Nb2C (niobium subcarbide) [P-3m1]; PBE; mean density of states in a window of roughly ±0.2 eV centred on E_F 0.458 states/eV per atom; mean magnitude of the group velocity on the Fermi surface 3.007 10⁵ m/s
Fe (iron), (0001) thin film, t ≈ 10 Å, outermost Fe atoms replaced with Co; PBE (remark: doubtful); mean density of states in a window of roughly ±0.2 eV centred on E_F 1.019 states/eV per atom; spin polarization ratio near the Fermi energy -4.44 %; largest atomic spin magnetic moment 1.594 Bohr magnetons
RhCo [R-3m], (11-20) surface, 6.6 Å film; PBE; mean density of states in a window of roughly ±0.2 eV centred on E_F 1.346 states/eV per atom; spin polarization ratio near the Fermi energy -39.29 %; largest atomic spin magnetic moment 2.081 Bohr magnetons
fluorite-type platinum dialuminide [Fm-3m], (111) slab, 10.2 Å thick; PBEsol (remark: doubtful); mean density of states in a window of roughly ±0.2 eV centred on E_F 0.402 states/eV per atom
SiGeC2 [P4/mmm], (110) slab, 8.5 Å thick; PBEsol (remark: doubtful); mean density of states in a window of roughly ±0.2 eV centred on E_F 0.372 states/eV per atom
β-cobalt aluminide, (110) slab, 8.0 Å thick; revPBE; mean density of states in a window of roughly ±0.2 eV centred on E_F 0.692 states/eV per atom
NiAl (nickel monoaluminide) [R-3m], (11-20) slab, 9.5 Å thick; PBE; mean density of states in a window of roughly ±0.2 eV centred on E_F 0.588 states/eV per atom
HfSeTe [P3m1]; LDA; mean density of states in a window of roughly ±0.2 eV centred on E_F 0.237 states/eV per atom; mean magnitude of the group velocity on the Fermi surface 4.262 10⁵ m/s
Cu3Se2 [P-421m], (100) surface, 6.2 Å film; r2SCAN; mean density of states in a window of roughly ±0.2 eV centred on E_F 0.690 states/eV per atom
BiPb [P2_1/m], (010) slab, 9.0 Å thick; PBEsol; mean density of states in a window of roughly ±0.2 eV centred on E_F 0.420 states/eV per atom
SnHfSe4 [P2/m]; rev-vdW-DF2; mean density of states in a window of roughly ±0.2 eV centred on E_F 0.280 states/eV per atom
CaBeZnGe2 [P4/nmm], (100) surface, 6.1 Å film; PBE; mean density of states in a window of roughly ±0.2 eV centred on E_F 0.424 states/eV per atom
LaMn2Si2 [I4/mmm], (101) surface, 3.7 Å film; PBEsol; mean density of states in a window of roughly ±0.2 eV centred on E_F 0.850 states/eV per atom; spin polarization ratio near the Fermi energy 0.65 %; largest atomic spin magnetic moment 2.772 Bohr magnetons
LaFeSi [P4/nmm], (100) surface, 10.1 Å film; PBEsol; mean density of states in a window of roughly ±0.2 eV centred on E_F 1.290 states/eV per atom
η-Sn4Au [Ccce], (001) slab, 13.1 Å thick; PBE (remark: doubtful); mean density of states in a window of roughly ±0.2 eV centred on E_F 0.523 states/eV per atom
Sn3Si2CGe4 [Imm2]; PBE+D3(BJ) (remark: doubtful); mean density of states in a window of roughly ±0.2 eV centred on E_F 0.059 states/eV per atom
SnGe [C2/m], (100) slab, 16.1 Å thick; PW91; mean density of states in a window of roughly ±0.2 eV centred on E_F 0.456 states/eV per atom
NbS2 [P42/mnm], (100) surface, 15.0 Å film; LDA; mean density of states in a window of roughly ±0.2 eV centred on E_F 0.618 states/eV per atom
FeMnGe2 [P2_1]; LDA; mean density of states in a window of roughly ±0.2 eV centred on E_F 0.698 states/eV per atom; spin polarization ratio near the Fermi energy -63.57 %; largest atomic spin magnetic moment 2.138 Bohr magnetons
Hf3As2S3 [P-62m]; PBE; mean density of states in a window of roughly ±0.2 eV centred on E_F 0.155 states/eV per atom; C11 213.4 GPa; C12 95.10 GPa; C13 40.42 GPa; C33 125.6 GPa; C44 -10.77 GPa
NiRuSi4 [C2/m], (100) slab, 12.5 Å thick; LDA; mean density of states in a window of roughly ±0.2 eV centred on E_F 0.380 states/eV per atom
MnFe [P4/mmm]; LDA (remark: doubtful); mean density of states in a window of roughly ±0.2 eV centred on E_F 1.411 states/eV per atom; mean magnitude of the group velocity on the Fermi surface 3.436 10⁵ m/s
Al6CuIrMo [I4mm], (100) slab, 6.0 Å thick; LDA; mean density of states in a window of roughly ±0.2 eV centred on E_F 0.550 states/eV per atom
NbTi2N3 [I4/mmm]; PBEsol; mean density of states in a window of roughly ±0.2 eV centred on E_F 0.420 states/eV per atom
Ag2F (disilver fluoride) [P-3m1]; MS2; mean density of states in a window of roughly ±0.2 eV centred on E_F 0.115 states/eV per atom
Ag2Li [P-3m1], (0001) slab, 6.8 Å thick; PBE; mean density of states in a window of roughly ±0.2 eV centred on E_F 0.319 states/eV per atom
V2ZrCN2 [P3m1], (11-20) slab, 4.5 Å thick; r2SCAN; mean density of states in a window of roughly ±0.2 eV centred on E_F 0.546 states/eV per atom
PtCoO2 [R-3m], (11-20) surface, 7.1 Å film; rev-vdW-DF2; mean density of states in a window of roughly ±0.2 eV centred on E_F 0.565 states/eV per atom
Th3Na [Pm-3m], (111) slab, 5.7 Å thick; PBEsol; mean density of states in a window of roughly ±0.2 eV centred on E_F 1.788 states/eV per atom
1T'-molybdenum ditelluride, two-dimensional (2D) nanosheet, 2 monolayers; rev-vdW-DF2; mean density of states in a window of roughly ±0.2 eV centred on E_F 0.266 states/eV per atom
PtSeTe [P3m1], two-dimensional (2D) nanosheet, 5 monolayers; PBE+D3(BJ); mean density of states in a window of roughly ±0.2 eV centred on E_F 0.313 states/eV per atom
SnPd2Ge [Pmn2_1]; r2SCAN+rVV10; mean density of states in a window of roughly ±0.2 eV centred on E_F 0.218 states/eV per atom